Computed values

According to r2SCAN + T-matrix and Boltzmann transport, a Na-on-Ga substitution (NaGa) in indium gallium zinc oxide in #160 (ordered cell, q = -2, no phonon-electron scattering, n_def = 1e20 cm⁻³, isotropic average) (remark: this method missed its lab check on dopants that give free carriers; the defect's scattering is probably a little low; the real, disordered material conducts heat much less well) has a phonon thermal conductivity at 300 K with defect-induced force-constant changes but no mass difference of 20.5 W/m-K. At the r2SCAN on r2SCAN+rVV10 geometries level, a Si atom (in H2ISi; bonded to 2 H and I, and to O of the surface) of the adsorbed product of the step O-H* + SiH2I2 → O-SiH2I* + HI on (101) face of alpha-cristobalite SiO2 carrying 4.9 hydroxyls per square nanometre as single silanols (areal coverage of 0.61 per square nanometer) (remark: the product may have lower forms) shows an initial-state Bader charge of Si (no core hole) of 2.69 e, a final-state Bader charge of Si, including the core-hole charge of 1.91 e and an extra electrons in the adsorbate's Bader volumes with the core hole relative to the ground state (overestimate of charge transfer) of 0.23.